DFT results

HSEsol run on WSeTe, sheet finished: theoretical band gap = 1.94 eV
HSE06@PBE run on GaAl3S6 in Cm, (010) surface, 7.2 Å film finished: theoretical band gap = 2.58 eV
HSE06@PBE run on ZnSiCl6 in R-3, (10-10) surface plane, film thickness 5.3 Å (remark: doubtful: the cells may differ in a second way, such as a distortion that only some of them made, so their differences needn't come from the stated change) finished: theoretical band gap = 4.16 eV
DFT-LDA run on hafnium germanate in I41/a finished: theoretical band gap = 3.91 eV
DFT-LDA run on MoNaO2 in R-3m, (11-20) surface plane, film thickness 8.5 Å finished: theoretical band gap = 0.00 eV
PBEsol+D3(BJ) run on Al2NP in P3m1 finished: theoretical band gap = 0.00 eV
HSE06 hybrid DFT run on silicon disulfide in P21/c finished: theoretical band gap = 3.98 eV
DFT (PBEsol) run on W4Nb in I4/mmm, (110) surface plane, film thickness 9.0 Å finished: theoretical band gap = 0.00 eV
DFT (PBEsol) run on Fe3Mn2, (001) film, parent-cubic {310} orientation, thickness of about 13 Å, with replacement of the outermost manganese by palladium finished: theoretical band gap = 0.00 eV
HSE06@PBE run on CuPt-ordered InGaP2 in R3m finished: theoretical band gap = 1.21 eV [measured: band gap = 1.85 eV (CuPt-ordered, 298 K, ordered alloy, smallest gap observed)]
DFT (PBEsol) run on scandium oxide in R-3c, (0001) surface plane, film thickness 7.2 Å finished: theoretical band gap = 4.73 eV [measured: bulk Sc2O3 (Ia-3): band gap = 6.0 eV (approximate)]
HSE06@PBE run on Ge2SnSiO8 in P1 finished: theoretical band gap = 5.16 eV